| formula | case | functional | remark | frequency of the a-polarised soft phonon [1/cm] | soft-mode frequency ωs in the b direction [1/cm] | ω_soft (E ∥ c) [1/cm] | fraction of the a-axis ionic permittivity due to the soft mode | soft-mode fraction of the ionic dielectric constant along b | soft-mode share of the c-axis lattice permittivity |
|---|---|---|---|---|---|---|---|---|---|
| tin-alloyed rutile TiO2 containing 6 Sn in place of Ti per 8 formula units | single quasirandom supercell with Cm symmetry at zero stress, a ≤ b along the ideal rutile axes | r²SCAN+rVV10 | this method missed its lab check; functionals disagree on whether it's polar; the cell is polar, so this may be a frozen ferroelectric's response; undoped rutile TiO2 comes out much too soft | 52 | 52 | 386 | 0.73 | 0.73 | 0.81 |
| Ruddlesden-Popper Sr4Ti3O10 | (001) film clamped to the lattice of SrVO3, space group Cmce, the ideal Ruddlesden-Popper cell's axes a ≤ b | r²SCAN+rVV10 | this method missed its lab check; r2SCAN+rVV10 missed a lab check of how strain shifts anatase's soft mode | 160 | 160 | 194 | 0.24 | 0.24 | 0.41 |
| anatase TiO2:Mg,H (1 Mg replacing Ti, 2 interstitial H, 8-formula-unit cell) | lowest-energy configuration found, zero stress, space group P1, axes of the ideal anatase cell with a ≤ b | PBEsol | the same calculation in r2SCAN+rVV10 missed its lab check | 104 | 101 | 241 | 0.33 | 0.36 | 0.14 |
| Ga/Mo co-substituted anatase TiO2 with 2 Ga and 1 Mo on the Ti sublattice per 8 f.u. | most stable configuration found, fully relaxed cell, Cm symmetry, parent anatase axes a ≤ b | r²SCAN+rVV10 | this method missed its lab check | 182 | 146 | 319 | 0.11 | 0.14 | 0.35 |
| Ruddlesden-Popper Sr3Ti2O7 with Ti-site Hf substitution (x = 2/2 per formula unit) | lowest arrangement found, stress-free, space group Cc, the ideal Ruddlesden-Popper cell's axes a ≤ b | PBEsol | the same calculation in r2SCAN+rVV10 missed its lab check; the cell is polar, so this may be a frozen ferroelectric's response | 157 | 157 | 210 | 0.15 | 0.15 | 0.17 |
| (Sc, Li) co-doped rutile TiO2 (2 Ti-site Sc and 2 interstitial Li in 8 f.u.) | lowest-energy configuration found, relaxed to zero stress, space group C2, parent rutile axes with a ≤ b | r²SCAN+rVV10 | this method missed its lab check; the cell is polar, so this may be a frozen ferroelectric's response; undoped rutile TiO2 comes out much too soft | 193 | 208 | 87 | 0.28 | 0.65 | 0.21 |
| Ruddlesden-Popper Sr4Ti3O10 with 2 Al for Ti and 1 O vacancy in 2 formula units | lowest arrangement found, stress-free, space group Amm2, the ideal Ruddlesden-Popper cell's axes a ≤ b | r²SCAN+rVV10 | this method missed its lab check | 166 | 166 | 179 | 0.14 | 0.14 | 0.30 |
| perovskite polymorph of SrTiO3 | (001) epilayer with -3% biaxial strain, sp. gr. I4cm, pseudocubic a ≤ b | LDA | the same calculation in r2SCAN+rVV10 missed its lab check; the cell is polar, so this may be a frozen ferroelectric's response; r2SCAN+rVV10 missed a lab check of how strain shifts anatase's soft mode; omits the quantum motion that keeps real SrTiO3 non-polar | 186 | 186 | 175 | 0.24 | 0.24 | 0.45 |
| Gd-doped rutile TiO2 with 2 Gd replacing Ti and 1 O vacancy per 16 formula units | lowest-energy configuration found, relaxed to zero stress, space group P1, parent rutile axes with a ≤ b | LDA | the same calculation in r2SCAN+rVV10 missed its lab check; the rutile cell is partly reconstructed; the rutile cell can't hold a distortion that may lower it; the cell is polar, so this may be a frozen ferroelectric's response; undoped rutile TiO2 comes out much too soft | 239 | 246 | 54 | 0.13 | 0.13 | 0.46 |
| anatase TiO2 with 2 Y for Ti and 1 O vacancy in 16 formula units | lowest arrangement found, stress-free, space group Pm, the ideal anatase cell's axes a ≤ b | LDA | the same calculation in r2SCAN+rVV10 missed its lab check; the anatase cell is probably only metastable; functionals disagree on whether it's polar; the cell is polar, so this may be a frozen ferroelectric's response | 34 | 104 | 316 | 0.62 | 0.10 | 0.11 |
| perovskite SrTiO3 with 2 N substituting for O and 1 O vacancy per 4 formula units | minimum-energy configuration among those sampled, fully optimized, P1 symmetry, a ≤ b ≤ c in pseudocubic notation | r²SCAN+rVV10 | this method missed its lab check; the cell is polar, so this may be a frozen ferroelectric's response; omits the quantum motion that keeps real SrTiO3 non-polar | 168 | 86 | 86 | 0.14 | 0.15 | 0.17 |
| B1-MgO/B1-BeO (110) superlattice | 5 and 1 cation planes in turn, stress-free, space group Pm, pseudocubic axes a ≤ b | r²SCAN+rVV10 | this method missed its lab check | 393 | 393 | 376 | 0.15 | 0.15 | 0.46 |
| rutile modification of TiO2 | (110) film at +0.5% biaxial strain, space group Imma, the ideal rutile cell's axes a ≤ b | r²SCAN+rVV10 | this method missed its lab check; its symmetry isn't settled; r2SCAN+rVV10 missed a lab check of how strain shifts anatase's soft mode; undoped rutile TiO2 comes out much too soft | 86 | 86 | 72 | 0.20 | 0.20 | 0.33 |
| TiO2:Sr,F (rutile, 1 Sr_Ti + 2 F_O in 16 f.u.) | lowest-energy configuration found, relaxed to zero stress, space group P1, parent rutile axes with a ≤ b | r²SCAN+rVV10 | this method missed its lab check; the rutile cell can't hold a distortion that may lower it; undoped rutile TiO2 comes out much too soft | 34 | 34 | 75 | 0.77 | 0.80 | 0.39 |
| superlattice built from repeated rutile TiO2/SiO2 (100) bilayers | alternating blocks of 3 and 3 cation layers, unstressed cell, P2/m, crystallographic axes of ideal rutile | PBEsol | the same calculation in r2SCAN+rVV10 missed its lab check; undoped rutile TiO2 comes out much too soft | 317 | 212 | 110 | 0.63 | 0.30 | 0.36 |
| Ca-substituted perovskite SrZrO3 (4 Ca on Sr sites per 8 formula units) | unstressed Pm structure, one quasi-random configuration, a ≤ b ≤ c in pseudocubic notation | LDA | the same calculation in r2SCAN+rVV10 missed its lab check; the perovskite cell's tilts and polarity may come from its cation order; the cell is polar, so this may be a frozen ferroelectric's response | 57 | 164 | 211 | 0.13 | 0.12 | 0.11 |
| TiO2 in the anatase structure with Ti-site substitution of 1 Zr per 8 f.u. | film with 0% equibiaxial strain in the (101) plane, P-42m symmetry, axes labeled as in undistorted anatase | LDA | the same calculation in r2SCAN+rVV10 missed its lab check; r2SCAN+rVV10 missed a lab check of how strain shifts anatase's soft mode | 108 | 110 | 309 | 0.18 | 0.19 | 0.42 |
| BaTiO3-based perovskite alloy with 1 Y on the Ti sublattice and 1 F on the O sublattice per 8 formula units | minimum-energy configuration among those sampled, fully optimized, P1 symmetry, a ≤ b ≤ c in pseudocubic notation | r²SCAN+rVV10 | this method missed its lab check; the cell is polar, so this may be a frozen ferroelectric's response | 152 | 156 | 149 | 0.16 | 0.19 | 0.18 |
| perovskite polymorph of GdScO3 | (001) epilayer with -2% biaxial strain, sp. gr. P21/m, pseudocubic a ≤ b | LDA | the same calculation in r2SCAN+rVV10 missed its lab check; r2SCAN+rVV10 missed a lab check of how strain shifts anatase's soft mode | 178 | 78 | 95 | 0.21 | 0.12 | 0.12 |
| perovskite SrTiO3 with 3 Sn for Ti in 8 formula units | one quasi-random cell, stress-free, space group P1, pseudocubic axes a ≤ b ≤ c | PBEsol | the same calculation in r2SCAN+rVV10 missed its lab check; functionals disagree on how polar it is; the cell is polar, so this may be a frozen ferroelectric's response; omits the quantum motion that keeps real SrTiO3 non-polar | 90 | 112 | 214 | 0.16 | 0.13 | 0.33 |
| B1-MgO/B1-CaO (111) superlattice | R-3m structure, 1/1 cation layers per period, no external stress, a ≤ b ≤ c in pseudocubic notation | LDA | the same calculation in r2SCAN+rVV10 missed its lab check | 336 | 336 | 336 | 0.67 | 0.67 | 0.67 |
| rutile modification of TiO2 | (100) film strained 50% of the way to the lattice of MoO2, space group Pnnm, the ideal rutile cell's axes | r²SCAN+rVV10 | this method missed its lab check; r2SCAN+rVV10 missed a lab check of how strain shifts anatase's soft mode; undoped rutile TiO2 comes out much too soft | 130 | 108 | 149 | 0.98 | 0.99 | 1 |
| rutile TiO2 with 2 Al for Ti and 1 O vacancy in 8 formula units | lowest arrangement found, (100) film at 0% biaxial strain, space group Cm, the ideal rutile cell's axes | LDA | the same calculation in r2SCAN+rVV10 missed its lab check; r2SCAN+rVV10 missed a lab check of how strain shifts anatase's soft mode; undoped rutile TiO2 comes out much too soft | 272 | 272 | 126 | 0.11 | 0.11 | 0.13 |
| Mg-doped rutile TiO2 with 1 Mg replacing Ti and 1 O vacancy per 8 formula units | lowest-energy configuration found, (001) film under -2% biaxial strain, space group Cm, ideal rutile axes with a ≤ b | LDA | the same calculation in r2SCAN+rVV10 missed its lab check; the cell is polar, so this may be a frozen ferroelectric's response; r2SCAN+rVV10 missed a lab check of how strain shifts anatase's soft mode; undoped rutile TiO2 comes out much too soft | 49 | 49 | 131 | 0.13 | 0.13 | 0.46 |
| rutile modification of TiO2 | commensurately strained (101) thin film on WO2, film space group P1, in the ideal rutile frame | LDA | the same calculation in r2SCAN+rVV10 missed its lab check; r2SCAN+rVV10 missed a lab check of how strain shifts anatase's soft mode; undoped rutile TiO2 comes out much too soft | 118 | 110 | 118 | 0.57 | 0.17 | 0.20 |
| perovskite CaTiO3 | (001) film clamped to the lattice of SrMoO3, space group Pmn21, pseudocubic axes a ≤ b | PBEsol | the same calculation in r2SCAN+rVV10 missed its lab check; the cell is polar, so this may be a frozen ferroelectric's response; r2SCAN+rVV10 missed a lab check of how strain shifts anatase's soft mode | 135 | 135 | 151 | 0.11 | 0.11 | 0.18 |
| rutile TiO2 with 2 Lu for Ti and 1 O vacancy in 12 formula units | lowest arrangement found, stress-free, space group Pm, the ideal rutile cell's axes a ≤ b | r²SCAN+rVV10 | this method missed its lab check; the rutile cell can't hold a distortion that may lower it; the cell is polar, so this may be a frozen ferroelectric's response; undoped rutile TiO2 comes out much too soft | 266 | 266 | 208 | 0.11 | 0.11 | 0.26 |
| anatase TiO2 with 2 Ta for Ti and 2 N for O in 8 formula units | lowest arrangement found, stress-free, space group P2221, the ideal anatase cell's axes a ≤ b | r²SCAN+rVV10 | this method missed its lab check | 236 | 236 | 340 | 0.34 | 0.34 | 0.69 |
| RP-structured Sr2HfO4 | P42/ncm, fully optimized at zero pressure, axes referred to the Ruddlesden-Popper aristotype, a ≤ b | LDA | the same calculation in r2SCAN+rVV10 missed its lab check | 167 | 167 | 163 | 0.15 | 0.15 | 0.21 |
| perovskite polymorph of CaTiO3 | biaxially strained (001) film, ε = 0%, Pnma structure, pseudocubic axes apc ≤ bpc | r²SCAN+rVV10 | this method missed its lab check; r2SCAN+rVV10 missed a lab check of how strain shifts anatase's soft mode | 70 | 67 | 67 | 0.75 | 0.27 | 0.80 |
| TiO2 in the anatase structure with Ti-site substitution of 1 Si per 16 f.u. | equilibrium P-4m2 lattice, parent anatase cell axes ordered so that a ≤ b | LDA | the same calculation in r2SCAN+rVV10 missed its lab check | 245 | 245 | 328 | 0.13 | 0.13 | 0.15 |
| anatase TiO2 with 2 In for Ti and 2 Ta for Ti in 8 formula units | lowest arrangement found, stress-free, space group P-1, the ideal anatase cell's axes a ≤ b | LDA | the same calculation in r2SCAN+rVV10 missed its lab check | 110 | 44 | 351 | 0.60 | 0.26 | 0.15 |